Calculated properties

crystal; system; functional; remark; EB(Ru 3d5/2) (EF = 0, calibrated to one experimental line) [eV]; Ru 3d5/2 core-level shift with respect to the substrate line [eV]
Ru(0001)-(2×2) with 0.25 ML of O in hcp sites; "surface Ru atom (bonded to H and 9 Ru; 1.2 Å below the adsorbate-free surface's top heavy atom) beside intact adsorbed SiH2(NHtBu)2, areal coverage of 0.57 per square nanometer"; PBEsol ΔSCF on r²SCAN+rVV10 geometries; "its lab check passed, but had no case like this; at best metastable, as a reacted form is lower"; 279.63; -0.36